DFT results

PdPtTe3 (R-3m) | DFT-r2SCAN | ρ 9.27 g/cm3 | E_hull (compound itself excluded from the hull) 15 meV atom⁻¹ | cohesive energy per atom 3.71 eV per atom | density of states at the Fermi level 0.34 per eV per atom
calcium silver vanadium oxide CaAgVO₄ (Pnma, orthorhombic) | Boltzmann equation in r²SCAN | off-diagonal share of the lattice thermal conductivity at room temperature from r2SCAN Boltzmann transport 30.20 % | lattice thermal conductivity anisotropy κ_max/κ_min at room temperature (r2SCAN) 1.51 | minimum over directions of the r2SCAN lattice thermal conductivity (LTC) at room temperature 1.51 W/mK | mean relative phonon linewidth at room temperature (r2SCAN) 7.2 % | mean κ_lat at room temperature obtained by solving the phonon Boltzmann equation with r2SCAN force constants 1.77 W/mK
MgHgSn2P4 (I-4) | r²SCAN+rVV10 | magnetization M 0.00 μB per atom
Li₄NiAs₂O₈ (P2₁/c, monoclinic) | r²SCAN+U | volume per atom 11.6 Å³ per atom
Ca3Ti2O7 (Cmc21) | r²SCAN+rVV10 | ΔE_f -3.46 eV per atom; vs experimental value: formation enthalpy -4004 kJ/mol (298 K)
V₆C₂N(21̄1̄1) surface (P3̄1m, trigonal) | DFT-r2SCAN | electron work function 4.59 eV
nickel gallium germanide NiGaGe (F4̄3m, cubic) | DFT-r2SCAN | bulk modulus B 120 GPa
Ag2BeSnTe4 (I-4), temperature: 300 | Boltzmann equation in r²SCAN+rVV10 | mean κ_lat at room temperature obtained by solving the phonon Boltzmann equation with r2SCAN force constants 1.65 W/mK | lattice thermal conductivity along the least conductive direction at room temperature (dispersion-corrected r2SCAN) 1.53 W/mK | r2SCAN+rVV10 anisotropy ratio (max/min) of the lattice thermal conductivity at room temperature 1.12 | r2SCAN+vdW average phonon linewidth-to-frequency ratio at room temperature 3.0 % | off-diagonal share of the lattice thermal conductivity at room temperature from r2SCAN Boltzmann transport 4.63 %
AuGeTe (Pmn21) | r²SCAN+rVV10 | modulus of rigidity 15 GPa | Young modulus 40 GPa
VFe3Si2 (C2/m), no spin | DFT-r2SCAN | ρ 7.16 g/cm3 | cohesive energy per atom 4.94 eV per atom | density of states at the Fermi level 0.85 per eV per atom
yttrium magnesium carbide Y₃MgC (Pm3̄m, cubic) | G₀W₀@r²SCAN | G0W0 electron lifetime at 2 eV 4.4 fs | λ_IMFP of electrons at an energy of 2 eV (G0W0) 1.0 nm | λ_IMFP of electrons at an energy of 5 eV (G0W0) 0.4 nm | G0W0 hole lifetime at 2 eV 2.6 fs | hole λ_inel (2 eV, G₀W₀) 1.2 nm
Sc4NiRh (I422) | DFT-r2SCAN | modulus of rigidity 15 GPa | Young modulus 43 GPa
CuMn₂P₃O₁₂ (P1̄, triclinic) | DFT-r2SCAN | mean free path above which phonons carry half of the heat at room temperature (Boltzmann transport, r²SCAN) 1.3 nm | relative weight of four-phonon processes in the scattering of heat-conducting phonons at room temperature (r2SCAN Boltzmann transport) 17.6 %
calcium gallium nitride Ca₃Ga₃N₅ (P1̄, triclinic) | DFT-r2SCAN | volume per atom 13.8 Å³ per atom
LaYMn4Si4 (P4/mmm), (103) surface | DFT-r2SCAN | surface energy σ 1.25 J/m²
intermetallic TmCuIn₂ (I4/mmm, tetragonal) | DFT-r2SCAN | ρ_ph(300 K) along the best-conducting direction (r2SCAN, SOC-corrected where applicable) 11.01 μΩ-cm
Bi₂Ge₂S₅ (Pnma, orthorhombic) | r²SCAN+rVV10 | electron effective mass for density of states calculations 0.84 m₀ | valence-band DOS effective mass 1.93 m₀ | smallest vertical gap to the next band up among states near the conduction band edge 0.00 eV | m*_e along the lightest axis 0.34 m₀ | largest principal value of the conduction-band effective mass tensor 0.82 m₀ | magnitude of the exchange splitting of the conduction band edge 0.00 eV
magnesium cobalt platinum oxide MgCoPt₆O₁₂ (Pmmm, orthorhombic) | r²SCAN+U | bulk modulus B 216 GPa
ordered Cs₁.₅Na₀.₅S (Ibam, orthorhombic) | derived from AMSET without the carriers' screening of phonons (r²SCAN's bands fitted to HSE06's, with spin-orbit coupling), and from the phonons' Boltzmann equation (r²SCAN+rVV10) | maximum n-type thermoelectric figure of merit at 600 K (κ_L scaled from 300 K) 0.188
AuSiP (R3m, rhombohedral) | a fit to the RPA's screening (on r²SCAN's bands) | range-separation parameter μ 1.28 Å⁻¹
BaHgSn2 (Cmcm) | r²SCAN+rVV10 | ρ 7.65 g/cm3 | E_hull (compound itself excluded from the hull) 46 meV atom⁻¹ | cohesive energy per atom 3.01 eV per atom | density of states at the Fermi level 0.25 per eV per atom
La4Se7S (P1) | Boltzmann equation in r²SCAN | off-diagonal share of the lattice thermal conductivity at room temperature from r2SCAN Boltzmann transport 9.76 % | ratio of maximum to minimum directional lattice thermal conductivity at room temperature from the Boltzmann transport equation with the r2SCAN functional 1.17 | minimum over directions of the r2SCAN lattice thermal conductivity (LTC) at room temperature 1.69 W/mK | r2SCAN BTE mode-averaged phonon linewidth normalized by frequency at room temperature 1.72 % | mean κ_lat at room temperature obtained by solving the phonon Boltzmann equation with r2SCAN force constants 1.86 W/mK
tetragonal PbTiO3 (P4mm) | Boltzmann equation in r²SCAN+U | relative contribution of phonon coherences to the lattice thermal conductivity at room temperature (BTE, r2SCAN+U) 6.16 % | lattice thermal conductivity anisotropy κ_max/κ_min at room temperature (r2SCAN+U, BTE) 1.78 | lattice thermal conductivity along the least conductive direction at room temperature (BTE, r2SCAN+U) 3.81 W/mK | mean relative phonon linewidth at room temperature (r2SCAN+U) 3.4 % | mean phonon thermal conductivity κ_ph at room temperature calculated using r2SCAN with a Hubbard U correction 5.77 W/mK; vs experimental value: thermal conductivity 2 W/(m K) (single crystal)
Ba2Sc2O5 (Pbam), temperature: 300, carriers: electrons, doping: 19 | DFT-r2SCAN | AMSET n-type PF_best/PF_worst at room temperature and the optimal doping for the best axis 7.0 | maximum n-type thermoelectric figure of merit at room temperature for an assumed κ_L 0.10 | electron deformation potential 2.3 eV | AMSET input high-frequency relative permittivity 4.1 | total (electronic + ionic) dielectric constant passed to AMSET 17.7 | effective polar phonon frequency in energy units 56 meV